Computed values

Compound, Case, Theory, Remark, Quadrupole coupling C_Q of ¹⁷O [MHz]
amorphous Ga-Zn mixed oxide with a molar Ga-to-Zn ratio of 1:1, "O atom (bonded to 1 Ga and 3 Zn; 2.52 Å from the defect) at an O vacancy holding one H (charge -1; as H on metal; the missing O was bonded to 1 Ga and 3 Zn; nearest metals Zn at 1.7 Å, Ga at 1.7 Å, Zn at 1.8 Å, Zn at 2.1 Å and Zn at 3.7 Å)", LAK on r2SCAN geometries, "such values missed their lab check; a learned potential made the glass; it may ionize in a larger cell; metals trap two of the electrons; the sign means little, as η is near 1", -1.82